{"compound": "Dy3Ir7B2", "space_group": "R-3m, rhombohedral", "system": "(11-26) surface", "method": "r²SCAN", "specific surface energy [J m-2]": 2.06}
{"compound": "Nd2MgZnAs2O2", "space_group": "P-4m2, tetragonal", "system": "(100) surface", "method": "r2SCAN+rVV10", "specific surface energy [J m-2]": 1.31}
{"compound": "GdHfF7", "space_group": "P21", "system": "(001) surface", "method": "r2SCAN+rVV10", "specific surface energy [J m-2]": 0.39}
{"compound": "Nb3Ir", "space_group": "Pm-3n", "system": "(221) surface", "method": "r²SCAN", "specific surface energy [J m-2]": 2.91}
{"compound": "Cd5Te4Se", "space_group": "I-4, tetragonal", "system": "(210) surface", "method": "r2SCAN+rVV10", "specific surface energy [J m-2]": 0.39}
{"compound": "Hf6Zn7", "space_group": "R-3m", "system": "(01-15) surface", "method": "r²SCAN", "specific surface energy [J m-2]": 1.93}
{"compound": "Sc3Au4Zn2", "space_group": "I4/mmm, tetragonal", "system": "(112) surface", "method": "r²SCAN", "specific surface energy [J m-2]": 1.15}
{"compound": "Fe13Co3", "space_group": "P4/mmm, tetragonal", "system": "(112) surface", "method": "r²SCAN", "specific surface energy [J m-2]": 2.75}
{"compound": "double perovskite strontium copper tellurate", "system": "(101) surface", "method": "r²SCAN", "specific surface energy [J m-2]": 1.02}
{"compound": "BaAl2SiS6", "space_group": "P1, triclinic", "system": "(110) surface", "method": "r²SCAN", "specific surface energy [J m-2]": 0.53}
{"compound": "Fe5Ni7", "space_group": "P4/mmm, tetragonal", "system": "(112) surface", "method": "r²SCAN", "specific surface energy [J m-2]": 2.48}
{"compound": "epsilon-iron monosilicide", "system": "(111) surface", "method": "r²SCAN", "specific surface energy [J m-2]": 2.25}